First-principles data

crystal; space group; case; method; ΔE vs. the undeformed cell [meV per atom]; mean in-plane stress σ∥ (positive = tensile) [GPa]
kesterite-type Cu2ZnSnS4; -; (001) in-plane biaxial strain of -0.8%; DFT (PBEsol); 0.748; -0.696
GdH3O3; P63/m, #176; (0001) in-plane biaxial strain of -0.5%; MACE-MPA-0 (machine-learned potential); 0.131; -0.429
SnSi3; P-4m2, #115; (001) in-plane biaxial strain of +1.5%; PET-OMat-S (machine-learned potential); 4.104; 1.809
brookite (TiO2); -; (001) in-plane biaxial strain of -1.5%; rigid-ion Morse (force field); 6.084; -6.085